compound & space group & system & functional & remark & thermopower at 600 K for a doping level of 1e+18 cm⁻³ [μV/K] & thermopower at 600 K for a doping level of 1e+19 cm⁻³ [μV/K] & thermopower at 600 K for a doping level of 1e+20 cm⁻³ [μV/K] & thermopower at 600 K for a doping level of 1e+21 cm⁻³ [μV/K] \\
\hline
orthorhombic Sr3GeO & Imma, #74 & hole transport & r2SCAN with spin–orbit coupling & The undoped crystal's own electrons and holes change the coefficient by 10 μV/K or more up to 10¹⁸ per cm³ at 600 K and up to 10¹⁹ at 900 K, and the second set's often at heavier doping and lower temperature too. Those values hang on the gap, and on giving electrons and holes the same relaxation time. r2SCAN usually makes a gap too narrow. HSE06 gives these bands a gap of 0.56 eV & 373 & 284 & 140 & 52 \\
monoclinic LaY15O24 & C2, #5 & negative charge carriers (e⁻) & r2SCAN with spin–orbit coupling & - & -515 & -319 & -140 & -14 \\